crystal, symmetry, case, theory, remark, formation energy per atom [eV atom⁻¹]
cubic Laves phase HfNi2, -, -, r²SCAN, -, -0.47
YGe, P6_3/mmc, starting from the NiAs-type structure, r²SCAN, -, -0.66
MgHf2B6, P6/mmm, -, PET-OMat-S (machine-learned potential), -, -0.69
Sc2S2Te, P-3m1, -, r²SCAN, -, -1.83
UAu2Ge2, I4/mmm, -, GGA-PBEsol, not the ground state, -0.09
Ca2FeBiO6, C2/m, -, LAK, not the ground state; doubtful: it includes the strain energy of another functional's geometry, -2.15
Tm2O2Se (thulium oxyselenide), P-3m1, -, GGA-PBEsol, -, -2.80
SrLi6Zn4, P-6m2, -, HSE, -, -0.09
HfPtGe, P-62m, -, r²SCAN, -, -0.93
Al7P2As3N2, R3m, -, r²SCAN, -, -0.62
Cu2S3, R-3m, -, PET-OMat-S (machine-learned potential), doubtful: it includes the strain energy of another functional's geometry, 0.06
Be3Hg3SeTe5, P3m1, -, r²SCAN, -, -0.27
Hg4Zn3Se2Te5, R3m, -, BEEF-vdW, -, -0.23
CaTiPb2O6, F-43m, -, OFR2, -, -2.01
Ti2Pt8Zn3InGa2, I4/mmm, -, PET-OMat-S (machine-learned potential), -, -0.62
Pt2AgS4, P2/m, -, GGA-PBEsol, -, -0.36
CdZnSeTe, P4/nmm, -, GGA-PBEsol, -, -0.30
MgTi3Fe8, R3m, -, r²SCAN, doubtful, -0.15
Sc4AlC2Pb, P-6m2, -, LAK, doubtful: it includes the strain energy of another functional's geometry, -0.57
IrNiCuAl, Pmmm, -, WC, doubtful: it includes the strain energy of another functional's geometry, -0.37
MnGe2F6, P-1, -, rev-vdW-DF2, -, -2.24
Sc6In2N, Fm-3m, -, DFT-LDA, doubtful: it includes the strain energy of another functional's geometry, -0.87
Fe3Ir8, C2/m, -, HSE, doubtful: it includes the strain energy of another functional's geometry, -0.14
Ba2ScC4, I4/mmm, -, SevenNet-l3i5 (machine-learned potential), -, 1.43
PbHg3Se3Te, Pmm2, -, TM, doubtful: it includes the strain energy of another functional's geometry, -0.12
CoAsS3, C2/m, -, PET-OMat-S (machine-learned potential), doubtful: it includes the strain energy of another functional's geometry, -0.14
Sn4Hg4Te3Se5, Cmm2, -, PET-OMat-S (machine-learned potential), doubtful: it includes the strain energy of another functional's geometry, -0.15
SrCuSeF, P4/nmm, -, HSE, -, -2.23
In2Sn7, P-31m, -, HSE, doubtful: it includes the strain energy of another functional's geometry, 0.13
MgIn2Se2Te2, C2, -, DFT-LDA, doubtful: it includes the strain energy of another functional's geometry, -0.55
AgZn2GaO4, Aem2, -, WC, doubtful: it includes the strain energy of another functional's geometry, -1.24
Sr3Li2Zn2Sb4, P-3m1, -, DFT-LDA, doubtful: it includes the strain energy of another functional's geometry, -0.75